With HSE06 hybrid DFT, we obtain for a neutral H interstitial in HfFeCo4 [F-43m] (24-atom cell) a highest spin magnetic moment among all atomic sites of 3.333 Bohr magnetons.
Calculations on an atomically thin sheet of BrDyS [Pmmn] (1 ML) with r²SCAN+D3(BJ) yield a highest spin magnetic moment among all atomic sites of 4.933 Bohr magnetons.